Computed values

Compound & System & Functional & Remark & Result \\
\hline
a-In-Zn-O (cation ratio In:Zn = 5:1) & O atom (neighbours In at 2.10 Å (which has 5 O), In at 2.11 Å (6 O), In at 2.14 Å (5 O), In at 2.34 Å (6 O); 2.11 Å from the defect) at an O vacancy (charge +2; the missing O was bonded to 4 In; nearest metals In at 2.1 Å, In at 2.4 Å, In at 2.6 Å, In at 3.1 Å and In at 3.1 Å), convolved with a 1 eV broadening function, energies calibrated on the observed peak of ZnO & r2SCAN with half a core hole & such values missed their lab check; a learned potential made the glass & onset of the O K-edge absorption (where the cross-section reaches 0.25 Mb) 531.62 eV; centroid of the O K-edge absorption (over 528 to 548 eV) 538.57 eV; peak energy of the O K-edge absorption (1st of 4 peaks) 533.9 eV; peak energy of the O K-edge absorption (2nd of 4 peaks) 539.3 eV; peak energy of the O K-edge absorption (3rd of 4 peaks) 542.5 eV; peak energy of the O K-edge absorption (4th of 4 peaks) 544.1 eV \\
amorphous Ga-Zn oxide (Ga:Zn = 1:2) & O atom (neighbours Ga at 1.82 Å (which has 4 O), Ga at 1.89 Å (4 O), Zn at 2.00 Å (4 O)), defect-free, quenched sample 5, 1 eV broadening, energy scale calibrated to ZnO's measured peak & r2SCAN with half a core hole & such values missed their lab check; a learned potential made the glass & onset of the O K-edge absorption (where the cross-section reaches 0.25 Mb) 532.53 eV; centroid of the O K-edge absorption (over 528 to 548 eV) 539.12 eV; peak energy of the O K-edge absorption (1st of 3 peaks) 536.2 eV; peak energy of the O K-edge absorption (2nd of 3 peaks) 540.4 eV; peak energy of the O K-edge absorption (3rd of 3 peaks) 544.0 eV \\
a-InGaZnO4 (cooling rate 270 K/ps) & O atom (of a hydroxyl; neighbours Ga at 1.93 Å (which has 4 O), In at 2.35 Å (6 O); H at 0.975 Å; 0.97 Å from the defect) at interstitial H (charge +1; as a hydroxyl; nearest metals Ga at 2.4 Å, In at 2.6 Å, In at 2.8 Å, Zn at 2.9 Å and Ga at 3.1 Å), convolved with a 1 eV broadening function, energies calibrated on the observed peak of ZnO & LAK with a full core hole on r2SCAN geometries & such values missed their lab check; a learned potential made the glass & onset of the O K-edge absorption (where the cross-section reaches 0.25 Mb) 533.77 eV; centroid of the O K-edge absorption (over 528 to 548 eV) 538.79 eV; peak energy of the O K-edge absorption (the only peak) 535.6 eV \\
a-Ga-Zn-O (cation ratio Ga:Zn = 1:1) & O atom (neighbours Ga at 1.83 Å (which has 4 O), Zn at 1.93 Å (4 O), Ga at 2.04 Å (5 O)), pristine structure from quench run 7, 1 eV line broadening, absolute energy scale set by the measured peak of ZnO & r2SCAN with a full core hole & such values missed their lab check; a learned potential made the glass & onset of the O K-edge absorption (where the cross-section reaches 0.25 Mb) 532.22 eV; centroid of the O K-edge absorption (over 528 to 548 eV) 538.71 eV; peak energy of the O K-edge absorption (1st of 2 peaks) 534.1 eV; peak energy of the O K-edge absorption (2nd of 2 peaks) 541.1 eV \\
a-In-Ga-O (cation ratio In:Ga = 1:2) & O atom (neighbours Ga at 1.91 Å (which has 4 O), Ga at 1.93 Å (5 O), In at 2.05 Å (5 O); 1.44 Å from the defect) at an O vacancy (charge +2; the missing O was bonded to 1 In and 2 Ga; nearest metals Ga at 1.7 Å, Ga at 2.0 Å, In at 2.5 Å, Ga at 3.0 Å and Ga at 3.0 Å), convolved with a 1 eV broadening function, energies calibrated on the observed peak of ZnO & r2SCAN with a full core hole & such values missed their lab check; a learned potential made the glass & onset of the O K-edge absorption (where the cross-section reaches 0.25 Mb) 532.27 eV; centroid of the O K-edge absorption (over 528 to 548 eV) 538.63 eV; peak energy of the O K-edge absorption (1st of 4 peaks) 534.4 eV; peak energy of the O K-edge absorption (2nd of 4 peaks) 536.7 eV; peak energy of the O K-edge absorption (3rd of 4 peaks) 539.2 eV; peak energy of the O K-edge absorption (4th of 4 peaks) 546.2 eV \\
a-In–Ga–Zn–O with cation ratio In:Ga:Zn = 1:3:2 & O atom (neighbours Ga at 1.82 Å (which has 4 O), Ga at 1.88 Å (4 O), Zn at 1.96 Å (3 O); 2.97 Å from the defect) at an O vacancy (charge 0; the missing O was bonded to 1 In and 2 Zn; nearest metals Zn at 1.8 Å, In at 1.8 Å, Zn at 1.8 Å, In at 3.4 Å and In at 3.4 Å), convolved with a 1 eV broadening function, energies calibrated on the observed peak of ZnO & LAK with a full core hole on r2SCAN geometries & such values missed their lab check; a learned potential made the glass & onset of the O K-edge absorption (where the cross-section reaches 0.25 Mb) 532.45 eV; centroid of the O K-edge absorption (over 528 to 548 eV) 538.65 eV; peak energy of the O K-edge absorption (1st of 2 peaks) 533.9 eV; peak energy of the O K-edge absorption (2nd of 2 peaks) 536.9 eV \\